First-principles data

## amorphous Si₃N₄ film surface with NH₂ and NH site densities of 4.3 and 4.3 nm⁻², respectively, tricarbonyl(trimethylenemethane)ruthenium adsorbed on a full inhibitor layer of hexafluoroacetylacetone (enol) (bound by Hhfac + NH2* → C5HO2F6* + NH3; 1.7 per nm²), less one molecule per cell,, 1.16 nm² cell
transition-state theory on r2SCAN+rVV10 results
remark: not checked against measurements; one patch of a glass that a learned potential made; the slab has a lower form; with estimated vibrations
Arrhenius activation energy of molecular desorption at 250 °C: 0.66 eV
lg(A/s⁻¹) for desorption of the undissociated molecule, T = 250 °C: 17.6
common logarithm of k_des in s⁻¹ for the molecularly adsorbed species leaving intact at 150 °C: 9.6
common logarithm of k_des in s⁻¹ for the molecularly adsorbed species leaving intact at 250 °C: 11.2
common logarithm of k_des in s⁻¹ for the molecularly adsorbed species leaving intact at 350 °C: 12.2